Simulation summary

* Zn-Zr co-doped h-BN-like AlN (16.7% Zn, 16.7% Zr of cation sites), constrained to be planar, epitaxially strained to the (0001) plane of the wurtzite phase at -2% biaxial strain, single Al32Zn8Zr8N48 SQS: r2SCAN+rVV10 Bader charge of Al (average) 2.51 e, Bader charge of Zn (average) 1.08 e, Bader charge of Zr (average) 2.29 e, Bader charge of N (average) -2.24 e